Simulation summary

LAK on r2SCAN geometries gives an O atom (bonded to 2 In, 1 Ga and 1 Zn; 3.39 Å from the defect) at an O vacancy with one H 2.8 Å away (charge -1; as H on metal; the missing O was bonded to 3 In; the metals nearest to the vacant site are In at 1.9 Å, In at 2.0 Å, In at 2.5 Å, In at 3.1 Å and In at 3.2 Å) in amorphous multicomponent oxide with In, Ga and Zn cations in a mole ratio of 4:2:3 (remark: such values missed their lab check; a learned potential made the glass; metals trap two of the electrons, and in HSE06 such forms are almost never as stable as charge +1; the sign means little, as η is near 1) a C_Q (e²qQ/h) of ¹⁷O of -1.83 MHz. HSE06 on r2SCAN geometries gives an O atom (bonded to 1 In and 2 Ga; 3.50 Å from the defect) at an O vacancy (charge +2; the missing O was bonded to 3 Ga; nearest metals Ga at 2.1 Å, Ga at 2.4 Å, Ga at 2.5 Å, In at 3.2 Å and Ga at 3.3 Å) in amorphous In-Ga mixed oxide with a molar In-to-Ga ratio of 1:2 (remark: such values missed their lab check; a learned potential made the glass) a C_Q (e²qQ/h) of ¹⁷O of 6.75 MHz.